Calculated properties

SevenNet-l3i5 (machine-learned potential) predicts that HfZr₂PdNi₃P₄ (No. 6) has an average volume per atom of 15.3 Å³/atom.
vdW-DF-cx gives SrCrPO₂ (No. 123) (under 4 GPa) an electronic DOS in a window of about ±0.2 eV centered on the Fermi energy of 0.593 states/eV per atom.
r2SCAN predicts that Mn₄C₃O (No. 166) has a formation energy of -0.38 eV per atom.
r2SCAN gives CaPtSb₂ (No. 129) an average volume per atom of 24.7 Å³/atom.
SevenNet-l3i5 (machine-learned potential) gives MgB₂Se₄ (No. 87) a formation energy of -0.34 eV per atom.
PBEsol gives Ir₄Al₅ (No. 2) (remark: doubtful: it relaxed to a cell whose proportions differ from the given one's by over 8%; without LO-TO splitting) a highest phonon wavenumber at q = 0 (without LO–TO splitting) of 418 1/cm.
r2SCAN gives PdTe₅ (No. 12) (biaxially strained by -1% in the (001) plane) a longest center-to-vertex distance in the Te coordination polyhedron of 3.649 Å and an out-of-plane strain normal to (001) of 0.838 %.
TM predicts that VSn₃Se₈ (No. 164) has an electronic DOS in a window of about ±0.4 eV centered on the Fermi energy of 0.312 states/eV per atom, a spin polarization around the Fermi energy of 67.54 % and a maximum local spin moment of 1.546 μB.